DD-PBE0 on HSE06 geometries run on m-hafnium(IV) oxide, S-for-O substitution paired with a Ta-for-Hf substitution, charge 0, spin 1/2, on the O site with 3 Hf at a mean 2.08 Å, about C1 symmetry, nucleus: Hf with 6 O at 2.04 to 2.34 Å and 1 S at 2.38 Å, 4.43 Å from the atom with the most spin finished: net unpaired spin inside the atomic Voronoi polyhedron = 0.010 electrons